First-principles data

Fe2CoPd (space group Cmcm) by EAM (force field) (remark: without LO-TO splitting) -> top zone-centre optical mode 301 cm^-1
ordered Hf₀.₇₅Zr₀.₂₅O₂ (space group I4̄2m), Cu_Hf center (site 1 of 2), site fraction 1/6 by r²SCAN -> net spin magnetic moment per cell 1 μB, largest local spin magnetic moment μ_spin 0.379 μB
TeCrO6 (space group Pm), sheet, 2 layers by PBE+D3(BJ) (remark: doubtful) -> cleavage energy Ecl 0.3 J m-2
ordered Ca₀.₅Sr₀.₅F₂ (space group R3̄m) by RPBE+D3 -> calculated smallest direct gap 7.565 eV
MnFeB2 (space group Pmc21), (010) surface, 12.1 Å film by GGA-PBE -> D(E) averaged from about 0.2 eV below to about 0.2 eV above EF 0.531 states/eV per atom, spin polarisation in the vicinity of the Fermi level -28.34 %, largest local spin magnetic moment μ_spin 2.306 μB
NiPdSi (110) (space group F4̄3m), slab thickness = 9.8 Å by GGA-PBE -> work function 4.9 eV
wurtzite boron nitride (112̄0), slab thickness = 10.2 Å by GGA-PBEsol (remark: doubtful: it includes the strain energy of another functional's geometry) -> surface energy γ 2.5 J m-2
Pt₃TeSe₅ (space group Cm) by PBE+D3(BJ) -> lattice parameter along the a axis 11.77 angstrom, lattice constant b 3.824 angstrom, cell length c 8.202 angstrom
In₂AlAs₃ (space group I4̄m2) by r²SCAN (remark: doubtful: it includes the strain energy of another functional's geometry) -> ΔEf -0.5 eV per atom
Si (space group C2/m), neutral Si vacancy (site 3 of 4), 48-atom cell by GGA-PBE (remark: doubtful: the moment doesn't fit the electron count, so bands are partly filled on this k-mesh) -> net spin magnetic moment per cell 0.749 μB, largest local spin magnetic moment μ_spin 0.122 μB
Al3NPAs (space group Imm2), (010) surface, 3.7 Å film by GGA-PBEsol -> surface energy γ 0.7 J m-2
In2SeS (space group P-6m2), Cl substituting for Se, 1 in 8 by PBE+D3(BJ) (remark: doubtful: the moment doesn't fit the electron count, so bands are partly filled on this k-mesh) -> net spin magnetic moment per cell 0.556 μB, largest local spin magnetic moment μ_spin 0.054 μB